Computed values

transition-state theory on r²SCAN+rVV10 predicts that the reaction MoO2Cl2 → MoO2Cl* + Cl* at a full inhibitor layer of 3-hexyne (bound by hexyne → C6H9* + ½ H2; 3.3 per nm²), less one molecule per cell, on pristine Mo(110) (at a gas pressure of 10 Pa, in a 1.54 nm² simulation cell) (remark: not checked against measurements; an unconfirmed saddle; with estimated vibrations) has an activation energy of the reaction from the adsorbed state, from the local Arrhenius slope at 400 °C of 0.50 eV, a lg(A/s⁻¹) for the forward reaction of the adsorbed reactant, T = 400 °C of 13.2, a log10 of the rate constant from the adsorbed state in s⁻¹ at 400 °C of 9.5 and a log10 of the site-normalized forward reaction rate in s⁻¹ at 400 °C, treating the reaction as irreversible of 4.2.
transition-state theory on r²SCAN+rVV10 gives the reaction Si(nPr)(OMe)3 → C6H15O3Si* + H* (by C-H scission; Si(nPr)(OMe)3 = trimethoxy(propyl)silane) on pristine Pt(111) (at a gas pressure of 10 Pa, in a 1.07 nm² simulation cell) (remark: this method missed its lab check on sticking probabilities; its electronic state is in doubt; with estimated vibrations) an activation energy of the reaction from the adsorbed state, from the local Arrhenius slope at 250 °C of 0.62 eV, a lg(A/s⁻¹) for the forward reaction of the adsorbed reactant, T = 250 °C of 12.7, a log10 of the rate constant from the adsorbed state in s⁻¹ at 250 °C of 6.7, a lg(k_rev/s⁻¹), T = 250 °C of 5.2 and a decadic logarithm of the reaction probability per incident molecule at 250 °C of -0.1.
transition-state theory on rev-vdW-DF2//r²SCAN+rVV10 gives the reaction O-H* + GaMe3 → O-GaMe2* + CH4 (GaMe3 = trimethylgallium) on amorphous SiO2 with 4.1 OH per nm² (1.45 nm² cell, gas at 10 Pa) (remark: this method missed its lab check on sticking probabilities; one patch of a glass that a learned potential made; the slab has a lower form) an activation energy of the reaction from the adsorbed state, from the local Arrhenius slope at 250 °C of 0.13 eV, a log10 of the rate constant from the adsorbed state in s⁻¹ at 250 °C of 11.5, a lg(k_rev/s⁻¹), T = 250 °C of -1.4 and a decadic logarithm of the reaction probability per incident molecule at 250 °C of -2.1.
transition-state theory on HSE06-D3(BJ)//r²SCAN+rVV10 predicts that the reaction Si-H* + Hf(MeCp)2Me(OMe) → Si-Hf(MeCp)2(OMe)* + CH4 (Hf(MeCp)2Me(OMe) = methoxo(methyl)bis(methylcyclopentadienyl)hafnium) on 2×1-reconstructed Si(100) with both atoms of each dimer terminated by one H apiece (at a gas pressure of 10 Pa, in a 1.18 nm² simulation cell) (remark: r2SCAN+rVV10 missed its lab check on sticking probabilities; with estimated vibrations) has an activation energy of the reaction from the adsorbed state, from the local Arrhenius slope at 250 °C of 1.28 eV, a log10 of the rate constant from the adsorbed state in s⁻¹ at 250 °C of 0.9, a lg(k_rev/s⁻¹), T = 250 °C of 0.0 and a decadic logarithm of the reaction probability per incident molecule at 250 °C of -10.6.
transition-state theory on rev-vdW-DF2//r²SCAN+rVV10 predicts that the reaction GaMe3 → GaMe2* + Me* (GaMe3 = trimethylgallium) on bare (100) face of TiN (at a gas pressure of 10 Pa, in a 1.16 nm² simulation cell) (remark: this method missed its lab check on sticking probabilities; the saddle may be that of another motion; with estimated vibrations) has an activation energy of the reaction from the adsorbed state, from the local Arrhenius slope at 250 °C of 1.27 eV, a log10 of the rate constant from the adsorbed state in s⁻¹ at 250 °C of 1.2, a lg(k_rev/s⁻¹), T = 250 °C of 7.2 and a log10 of the site-normalized forward reaction rate in s⁻¹ at 250 °C, treating the reaction as irreversible of -2.6.
transition-state theory on HSE06-D3(BJ)//r²SCAN+rVV10 gives the reaction O-H* + Hf(NO3)4 → O-Hf(NO3)3* + HNO3 on non-crystalline Al2O3 with 7.2 surface OH groups per square nanometer (at a gas pressure of 10 Pa, in a 1.11 nm² simulation cell) (remark: r2SCAN+rVV10 missed its lab check on sticking probabilities; includes a surface proton's move; one patch of a glass that a learned potential made; other bonds change too; the slab has a lower form) an activation energy of the reaction from the adsorbed state, from the local Arrhenius slope at 250 °C of 1.06 eV and a log10 of the rate constant from the adsorbed state in s⁻¹ at 250 °C of 2.7.
transition-state theory on rev-vdW-DF2//r²SCAN+rVV10 gives the reaction [C2H3O2]* + AlMe3 → Me* + [C2H3O2]AlMe2* (AlMe3 = trimethylaluminium) at a full inhibitor layer of acetic acid (bound by AcOH → C2H3O2* + ½ H2; 6.7 per nm²) on bare Cu(111) (1.48 nm² cell, gas at 10 Pa) (remark: not checked against measurements; from a constrained structure, not a true saddle; the top may be a constrained point on the way into the layer; with estimated vibrations) an activation energy of the reaction from the adsorbed state, from the local Arrhenius slope at 250 °C of 0.44 eV, a log10 of the rate constant from the adsorbed state in s⁻¹ at 250 °C of 7.4, a lg(k_rev/s⁻¹), T = 250 °C of -1.8 and a log10 of the site-normalized forward reaction rate in s⁻¹ at 250 °C, treating the reaction as irreversible of -2.0.
transition-state theory on optB88-vdW//r²SCAN+rVV10 gives the reaction [C4H9S]* + HfI4 → I* + [C4H9S]HfI3 at a full inhibitor layer of butanethiol (bound by BuSH → C4H9S* + ½ H2; 5.7 per nm²), less one molecule per cell, on pristine Ru(0001) (at a gas pressure of 10 Pa, in a 1.57 nm² simulation cell) (remark: not checked against measurements; a lower path may exist; from a constrained structure, not a true saddle; the top may be a constrained point on the way into the layer; with estimated vibrations) an activation energy of the reaction from the adsorbed state, from the local Arrhenius slope at 250 °C of 2.03 eV, a log10 of the rate constant from the adsorbed state in s⁻¹ at 250 °C of -6.8 and a decadic logarithm of the reaction probability per incident molecule at 250 °C of -16.4.
transition-state theory on optB88-vdW//r²SCAN+rVV10 predicts that the reaction ZrCl4 → ZrCl3* + Cl* at a full inhibitor layer of (dimethylamino)trimethylsilane (bound by SiMe3(NMe2) → SiC5H14N* + ½ H2; 2.0 per nm²), less one molecule per cell, on pristine W(110) (at a gas pressure of 10 Pa, in a 1.48 nm² simulation cell) (remark: not checked against measurements; with estimated vibrations) has an activation energy of the reaction from the adsorbed state, from the local Arrhenius slope at 250 °C of 0.41 eV, a log10 of the rate constant from the adsorbed state in s⁻¹ at 250 °C of 9.1, a lg(k_rev/s⁻¹), T = 250 °C of 12.6 and a log10 of the site-normalized forward reaction rate in s⁻¹ at 250 °C, treating the reaction as irreversible of 4.2.
transition-state theory on r²SCAN+rVV10 predicts that the reaction N-H* + HfCl4 → N-HfCl3* + HCl at a full inhibitor layer of 2,2,6,6-tetramethyl-3,5-heptanedione (enol) (bound by Hthd + NH2* → C11H19O2* + NH3; 1.7 per nm²), less one molecule per cell, on non-crystalline Si3N4 with 4.3 surface NH2 and 4.3 surface NH per square nanometer (at a gas pressure of 10 Pa, in a 1.16 nm² simulation cell) (remark: not checked against measurements; its edge-sharing tetrahedra may be unusually reactive; one patch of a glass that a learned potential made; the reference layer relaxed to a lower form; the slab has a lower form; with estimated vibrations) has an activation energy of the reaction from the adsorbed state, from the local Arrhenius slope at 250 °C of 1.25 eV, a lg(A/s⁻¹) for the forward reaction of the adsorbed reactant, T = 250 °C of 13.1, a log10 of the rate constant from the adsorbed state in s⁻¹ at 250 °C of 1.1, a lg(k_rev/s⁻¹), T = 250 °C of 10.4, an EA (Arrhenius) for volatile product desorption at 250 °C of 0.38 eV and a log10 of the prefactor of desorption of the gaseous product in s⁻¹ at 250 °C of 15.8.
transition-state theory on HSE06-D3(BJ)//r²SCAN+rVV10 predicts that the reaction Si-H* + HfCl4 → Si-Cl* + HfHCl3 on Si0.5Ge0.5(100)-(2×1):H (1 H per dimer atom) (at a gas pressure of 10 Pa, in a 1.22 nm² simulation cell) (remark: r2SCAN+rVV10 missed its lab check on sticking probabilities; one random arrangement of the alloy) has an activation energy of the reaction from the adsorbed state, from the local Arrhenius slope at 250 °C of 1.12 eV, a log10 of the rate constant from the adsorbed state in s⁻¹ at 250 °C of 1.2, a lg(k_rev/s⁻¹), T = 250 °C of 10.9 and a decadic logarithm of the reaction probability per incident molecule at 250 °C of -9.4.
transition-state theory on optB88-vdW//r²SCAN+rVV10 predicts that the reaction C6H11O* + H2 → C6H12O + H* at a full inhibitor layer of 3-hexyne (bound by hexyne + H* → C6H11*; 2.8 per nm²) on Cu2O(100) model of the Cu native oxide, with 5.6 bridging OH sites per nm² (at a gas pressure of 10 Pa, in a 1.43 nm² simulation cell) (remark: r2SCAN+rVV10 missed its lab check on layers' densities and losses; an unconfirmed saddle; with estimated vibrations) has an activation energy of the reaction from the adsorbed state, from the local Arrhenius slope at 250 °C of 1.04 eV, a log10 of the rate constant from the adsorbed state in s⁻¹ at 250 °C of 1.8 and a decadic logarithm of the reaction probability per incident molecule at 250 °C of -11.3.